{"compound": "Ca2AlSn3Ge4", "space_group": "Cm", "method": "DFT-PBEsol", "remark": "doubtful: the cell and its end members may not have kept one structure", "mixing enthalpy with respect to P-3m1 CaAl2Ge2 and P-3m1 CaSn2Ge2 [meV per atom]": 28.62}